{"compound": "ordered CsPbCl1.5I0.5Br", "space_group": "Pmm2", "method": "DFT-r2SCAN", "mean atomic volume [Å^3/atom]": 40.7}
{"compound": "BaPbSSe", "space_group": "R3m", "system": "(11-20) face, slab thickness = 6.8 Å", "method": "HSE06@PBE", "calculated band gap Eg [eV]": 1.82}